First-principles data

Within DFT (r2SCAN), largely disordered MoY deposited on ZrO2, with 2 interfacial O atoms per nm² (remark: a learned potential made the glass) is found to have a work function of the separated electrode of 3.122 eV and an unrelaxed Wad of 4.256 J m-2.
Within DFT (r2SCAN), crystalline PdTi deposited on Al2O3, with 2 interfacial O atoms per nm² (remark: a learned potential made the glass) is found to have a work function of the separated electrode of 4.238 eV and an unrelaxed Wad of 3.506 J m-2.